Formula  Case  Method  Remark  Initial-state oxygen 1s core-electron binding energy minus its mean value in the film without defects [eV]  Initial-state O 1s core-level binding energy shift relative to the same atom in the defect-free structure [eV]
amorphous In-Zn oxide (In:Zn = 2:1)  O atom (bonded to 2 In and 2 Zn; 3.49 Å from the defect) at an O vacancy (charge 0; the missing O was bonded to 1 In and 2 Zn; nearest metals Zn at 1.7 Å, In at 1.8 Å, Zn at 2.4 Å, In at 3.5 Å and In at 3.5 Å)  DFT-r2SCAN  not checked against measurements; a learned potential made the glass; includes a lasting rearrangement of the glass; with the core hole its sign may differ  0.04  -0.11
amorphous Ga-Zn oxide (Ga:Zn = 1:5)  O atom (neighbours Zn at 1.92 Å (which has 3 O), Zn at 1.92 Å (5 O), Zn at 1.95 Å (4 O), Zn at 1.96 Å (3 O); 2.53 Å from the defect) at an O vacancy holding one H (charge -1; as H on metal; the missing O was bonded to 4 Zn; nearest metals Zn at 1.6 Å, Zn at 1.7 Å, Zn at 1.7 Å, Zn at 2.2 Å and Zn at 3.5 Å)  DFT-r2SCAN  not checked against measurements; a learned potential made the glass; metals trap two of the electrons, and in HSE06 such forms are almost never as stable as charge +1; without the cell's charged background, about 0.2 eV higher per unit of positive charge; with the core hole its sign may differ  -0.44  -0.84